formula & symmetry & functional & absorptive part of the interband relative permittivity at 0.5 eV & absorptive part of the interband relative permittivity at 0.75 eV & absorptive part of the interband relative permittivity at 1 eV & absorptive part of the interband relative permittivity at 1.25 eV & absorptive part of the interband relative permittivity at 1.5 eV & absorptive part of the interband relative permittivity at 2 eV \\
\hline
hexagonal Mg₁₃Ag₃ & P6̄m2 & DFT (r2SCAN) & 41 & 20 & 48 & 80 & 39 & 18 \\